DFT results

CoMnRuSn [Pmmm] by DFT (PBEsol) -> net magnetization 1.01 μB per atom
Au<sub>7</sub>Co [Fm-3m] by optB86b-vdW (remark: not the ground state) -> net magnetization 0.22 μB per atom
ThCr2Si2-type Co<sub>2</sub>LaP<sub>2</sub> [I4/mmm], under 6 GPa by hybrid DFT (HSE06) -> net magnetization 0.33 μB per atom [experiment: Co2LaP2 (I4/mmm) at ambient pressure: saturation moment per atom = 0.16 μB]
VCo [Pm-3m] by DFT (PBEsol) -> net magnetization 0.91 μB per atom